{"formula": "CaCdO6Sn2", "sg": "Imm2", "xc": "r2SCAN meta-GGA", "remark": "without LO-TO splitting", "highest phonon wavenumber at q = 0 (without LO–TO splitting) [1/cm]": 743}
{"formula": "CaZn4", "sg": "I4/mmm", "case": "in the CaAl4 lattice", "xc": "r2SCAN meta-GGA", "(ρλ)_c [10⁻¹⁶ Ω m²]": 12.02}
{"formula": "AgC4N4Ni", "sg": "Cmcm", "xc": "rVV10", "remark": "doubtful: two programs disagree under rVV10", "largest local spin magnetic moment μ_spin [μ_B]": 0.503}
{"formula": "Pt3SiY2", "sg": "R-3m", "case": "in the Y2Rh3Si lattice", "xc": "HSE06 hybrid DFT", "calculated E_gap [eV]": 0.00}
{"formula": "BeHSbSr", "sg": "P3m1", "xc": "AFQMC", "cohesive energy Ec [eV per atom]": 3.322}
{"formula": "Lu2RhZr", "sg": "P4/mmm", "xc": "HSE06 hybrid DFT", "softest optical mode frequency at q = 0 (negative if unstable) [1/cm]": 69.06}
{"formula": "P2ScTi2Zr", "sg": "I4mm", "xc": "HSE12s", "DOS near EF (about ±0.2 eV) [states/eV per atom]": 0.499}
{"formula": "ordered GaP0.8Sb0.2", "sg": "R3m", "case": "P = 1.5 GPa", "xc": "HISS+SOC", "calculated E_gap [eV]": 0.66}